Calculated properties

* Cd₄Zn₇CoMo₁₂O₄₈ in C2: hybrid DFT (HSE06) calculated E_gap 4.3 eV
* ThVC₂ (thorium vanadium carbide) in P6₃/mmc: DFT (r2SCAN) net magnetic moment μ 0.0 Bohr magnetons per atom
* CuAl₂SbO₆ in P3: r²SCAN+rVV10 formation enthalpy -2.3 eV/atom
* Ti₄MnC₅ (titanium manganese carbide) in I4/m: DFT (r2SCAN) K0 252 GPa